DFT results

[PET-MAD-S 1.6 (machine-learned potential)] Sr3Cd4Si2 (C2/m): bulk modulus B_0 = 40 GPa